First-principles data

CsCl-type cobalt aluminide, Cd substituting for Co, sublattice concentration 1/16 by PBEsol => electronic density of states near the Fermi level (within about 0.4 eV) 0.554 states/eV per atom, electron spin polarization in an energy window around E_F 4.24 %, net spin magnetic moment per cell 1.042 Bohr magnetons, maximum spin magnetic moment on a single atom 0.114 Bohr magnetons
BaCl2EuH2 in Imma, orthorhombic by r2SCAN => bulk modulus K 39 GPa
Cs2Se4TlV (100) surface in I-42m, tetragonal, 12.7-Å-thick slab by HSE06 => calculated bandgap 2.22 eV
VW, (100)-oriented slab, roughly 8 Å in thickness, outermost V sites occupied by Ta by r2SCAN => electronic density of states near the Fermi level (within about 0.2 eV) 0.991 states/eV per atom